Simulation summary

Compound, Symmetry, System, Method, Remark, Surface energy [J/m²], lab value
ceria (CeO2), Fm-3m, "(111) surface, 6.2 Å film", PBE, -, 0.69, "CeO2 (Fm-3m): mean surface energy 0.86 J/m² (surface enthalpy, hydrated surface, averaged over facets, calorimetry on nanoparticles)"
B2 RuTi, Pm-3m, "(110) surface, 4.3 Å film", r2SCAN, -, 2.62, -
GaAlP2, R3m, "(11-20)-oriented surface, 3.9 Å thick", PET-MAD-S 1.6 (machine-learned potential), -, 0.77, -
IrGe, Pnma, "(001)-oriented surface, 9.4 Å thick", rev-vdW-DF2, -, 1.69, -
WAl2, Cmmm, "(100) surface, 3.7 Å film", LDA, -, 1.99, -
In5P2AsSb2, R3m, "(11-20)-oriented surface, 6.5 Å thick", r2SCAN, -, 0.53, -
NbMo2, Fmmm, "(100)-oriented surface, 6.3 Å thick", PET-MAD-S 1.6 (machine-learned potential), -, 3.16, -
Pd6Ge2Si, P-62m, "(10-10)-oriented surface, 5.8 Å thick", PBE, -, 1.24, -
ferruccite (sodium fluoroborate), Cmcm, "(001)-oriented surface, 6.9 Å thick", SevenNet-l3i5 (machine-learned potential), -, 0.16, -
NbW2Mo, Imm2, "(010)-oriented surface, 9.1 Å thick", PBE, -, 2.89, -
palladium diarsenide, Pa-3, "(001)-oriented surface, 9.1 Å thick", r2SCAN, doubtful: it includes the strain energy of another functional's geometry, 0.85, -
zinc-blende AlAs, F-43m, "(110) surface, 4.1 Å film", PET-MAD-S 1.6 (machine-learned potential), -, 0.68, -
wurtzite aluminum antimonide, -, "(11-20)-oriented surface, 8.7 Å thick", PET-OMat-S (machine-learned potential), -, 0.48, -
indium bismuthide, P4/nmm, "(100)-oriented surface, 12.2 Å thick", PET-OMAD-S (machine-learned potential), -, 0.43, -
YPtGa3, I-4m2, "(100) surface, 4.1 Å film", PBE, doubtful: it includes the strain energy of another functional's geometry, 1.01, -
orthorhombic nickel monosilicide, Pnma, "(100)-oriented surface, 7.6 Å thick", r2SCAN, doubtful: it includes the strain energy of another functional's geometry, 2.32, -
FeB-type YNi, Pnma, "(010)-oriented surface, 4.1 Å thick", PET-OMAD-S (machine-learned potential), -, 1.27, -
chalcopyrite AgGaS2, I-42d, "(110) surface, 6.1 Å film", PET-MAD-S 1.6 (machine-learned potential), -, 0.48, -
Sc4InN5, I4/m, "(001) surface, 4.5 Å film", PBEsol, -, 1.19, -
LiPd2Sn, Fm-3m, "(110)-oriented surface, 9.0 Å thick", r2SCAN, doubtful: it includes the strain energy of another functional's geometry, 0.95, -
Pb5S4Se, Immm, "(010)-oriented surface, 11.9 Å thick", revTPSS, doubtful: it includes the strain energy of another functional's geometry, 0.18, -
baddeleyite (zirconium dioxide), -, "(010)-oriented surface, 10.4 Å thick", rigid-ion Morse (force field), -, 3.88, "ZrO2 (monoclinic, P21/c): mean surface energy 3.4 J/m² (surface enthalpy, anhydrous surface, averaged over facets, calorimetry on nanoparticles)"
InGa3As4, Cm, "(010)-oriented surface, 8.2 Å thick", PBEsol, -, 0.53, -
niobium arsenide, I4_1md, "(110)-oriented surface, 7.3 Å thick", PBEsol, -, 2.18, -